Calculated properties

Sr₂Cd₂As₃ (space group C2/m) / SevenNet-l3i5 (machine-learned potential) / K0 42 GPa
Mn₃Pt₅ (space group P4/mmm) / PBEsol (remark: not the ground state) / K0 201 GPa
titanium nitride bromide (TiNBr) (space group R3̄m) / LDA / K0 59 GPa
CuAl₃As₂S₂ (space group P4̄m2), with the lattice vectors of CuAl₃As₂Se₂ / PET-OMat-S (machine-learned potential) / K0 48 GPa
Pt₄GeSe₅ (space group R3̄m) / PET-OMat-S (machine-learned potential) / K0 107 GPa
Sb₂Au₂Sn (space group P3m1) / PET-MAD-S 1.6 (machine-learned potential) / K0 61 GPa
ordered AlP₀.₂₅As₀.₇₅ (space group Amm2), with the lattice vectors of Ga₄PAs₃ / GFN1-xTB (tight binding) / K0 41 GPa
titanium trifluoride (TiF₃) (space group Pm3̄m) / MACE-MPA-0 (machine-learned potential) / K0 95 GPa